* Na8Ta9N18 (C2/m), (22-1) surface: DFT-r2SCAN surface energy 0.97 J/m²
* orthorhombic In2O5Ti (Cmcm), (110) facet: DFT-r2SCAN surface energy 0.85 J/m²
* cubic BaIr4Sb12 (Im-3), (310) facet: DFT-r2SCAN surface energy 0.77 J/m²
* orthorhombic Ga4TmZr (Imm2), (001) facet: DFT-r2SCAN surface energy 1.39 J/m²
* orthorhombic La2MgO4 (Pbam), (201) facet: DFT-r2SCAN surface energy 0.64 J/m²
* tetragonal Cu4P11Si (P-4), (111) facet: DFT-r2SCAN surface energy 0.81 J/m²
* monoclinic Ge2Lu2O7 (C2/m), (20-1) facet: DFT-r2SCAN surface energy 1.14 J/m²
* orthorhombic BeSe2Zn (Pmn21), (130) facet: DFT-r2SCAN surface energy 0.38 J/m²
* trigonal CaMn2P2 (P-3m1), (10-11) facet: DFT-r2SCAN surface energy 0.76 J/m²
* Co3Be2Si (P-3m1), (11-20) surface, no spin: DFT-r2SCAN surface energy 2.95 J/m²
* rhombohedral Bi2C3N6 (R-3c), (11-20) facet: DFT-r2SCAN surface energy 0.25 J/m²
* orthorhombic BCo2Mn (Pnma), (001) facet: DFT-r2SCAN surface energy 2.75 J/m²
* tetragonal Ba2GeNiO3Sc (P4/nmm), (001) facet, spin-unpolarized: r2SCAN+rVV10 surface energy 0.72 J/m²
* orthorhombic Fe13Pt3 (Amm2), (031) facet: DFT-r2SCAN surface energy 2.39 J/m²
* cubic O4Ti3 (Pm-3m), (310) facet: r2SCAN+rVV10 surface energy 1.49 J/m²
* CsLa3SnTe3 (P2/m), (11-3) surface: r2SCAN+rVV10 surface energy 0.49 J/m²
* LiSr4BiTe3 (P4/nmm), (001) surface: r2SCAN+rVV10 surface energy 0.42 J/m²
* monoclinic AgAl2LiO8Zn4 (Pm), (100) facet: DFT-r2SCAN surface energy 1.05 J/m²
* Ba2PdGaO2 (P4/nmm), (112) surface: DFT-r2SCAN surface energy 0.69 J/m²
* orthorhombic MnN2Si (Pna21), (320) facet: DFT-r2SCAN (remark: may be polar) surface energy 2.12 J/m²
* orthorhombic CdLu2Se4 (Pnma), (201) facet: r2SCAN+rVV10 surface energy 0.77 J/m²
* orthorhombic CoGaMn2 (Imm2), (112) facet: DFT-r2SCAN surface energy 1.76 J/m²
* orthorhombic B7CLu2Mn2 (Pmc21), (111) facet: DFT-r2SCAN surface energy 2.53 J/m²
* Ba2ZnUO6 (Fm-3m), (210) surface: DFT-r2SCAN surface energy 0.92 J/m²